Simulation summary

1. monoclinic Ga2O3, oxygen divacancy: HSE06 (remark: v_O–v_O(+4) is lower with its parts further apart; shallow levels aren't counted) highest charge state in which the defect is stable 4 e
2. monoclinic ZrO2 (space group P21/c), Ca on Zr's site next to N on O's site: HSE06 (remark: Ca_Zr–N_O(+5) may not be converged; shallow levels aren't counted) highest charge state in which the defect is stable 5 e
3. rhombohedral perovskite LaAlO3, complex of an oxygen-site vacancy and magnesium substituting for aluminum: HSE06 (remark: a level of Mg_Al–v_O may be missing; shallow levels aren't counted) highest charge state in which the defect is stable 2 e, lowest stable q -1 e